DFT results

the transition state for the gas-phase protolysis reaction WO(NH$_{2}$)$_{3}$F + NH$_{3}$ → WO(NH$_{2}$)$_{4}$ + HF (singlet-state reaction) was studied in ωB97X-D3(BJ), where its W-F distance (breaking bond) equals 2.92 Å, its W-F Mayer bond order (breaking bond) equals 0.18, its H-N distance (breaking bond) equals 1.50 Å, its H-N Mayer bond order (breaking bond) equals 0.27, its W-N distance (forming bond) equals 2.09 Å and its W-N Mayer bond order (forming bond) equals 0.80.

Within ωB97M-V with measured sublimation enthalpies and rev-vdW-DF2's formation energy of the solid, the reaction Sc(Me-amd)3(g) + 1/2 Si2H6(g) → ScSi(s) + 3 C2H4(g) + 6 HCN(g) + 6 H2(g) (Me-amd: N,N'-dimethylacetamidinate) (remark: this method missed its lab check) is found to have a reaction enthalpy at 298 K of 12.16 eV.